DFT results

According to TPSS, PbZrO2Se (space group P4/mmm) has a calculated band gap of 1.0 eV.
According to r2SCAN+rVV10, Pb2CuTeO6 (space group I4/m) has a calculated band gap of 1.0 eV.